First-principles data

## bixbyite yttrium oxide, calcium–vacancy defect pair (Ca_Y–V_O), charge 0, spin 1/2, on the Y site with 6 O at a mean 2.28 Å, about C1 symmetry, nucleus: Y with 5 O at 2.22 to 2.30 Å, with the most spin
HSE06 results
remark: the isotropic part lacks core polarization
A_iso(⁸⁹Y): -69.0 MHz
A_dip(⁸⁹Y) (A∥ = A_iso + 2A_dip): -6.50 MHz

## HZO [Pc, no. 7], tantalum–yttrium defect pair (Ta_Hf–Y_Zr), polar orthorhombic phase, Hf and Zr in alternate (001) planes, charge +1, spin 1/2, about C1 symmetry, nucleus: Y with 8 O at 2.19 to 3.02 Å, part of the defect, 2.38 Å from the atom with the most spin
HSE06 results
remark: a lower, rearranged state exists; the isotropic part lacks core polarization
A_iso(⁸⁹Y): 1.42 MHz
A_dip(⁸⁹Y) (A∥ = A_iso + 2A_dip): -0.54 MHz